Calculated properties

a mean-field microkinetic model on r²SCAN+rVV10//rev-vdW-DF2 (worse than guessing on published processes) predicts that thermal ALD of PtSi on Si-terminated PtSi(011) (b < a < c setting) using sequential PtCl₂(CO)₂, Si₂Cl₆ and H₂ pulses (doses: 10 Pa for 2 s then 100 Pa for 10 s then 100 Pa for 10 s, with 5 s purges) (remark: this model missed its lab check; growth from the precursor alone may be false; the model has no sink for the precursor's carbon, so any that stays limits growth; some by-products' volatility is assumed; saturation is unsure, as dense layers rebuild the surface; no growth of PtSi, with solid C favoured; that may be false, as this functional puts deposition too far uphill) has a net Pt growth per cycle at 100 °C of 0.00 atoms/nm² and a net Si growth per cycle at 100 °C of 0.00 atoms/nm².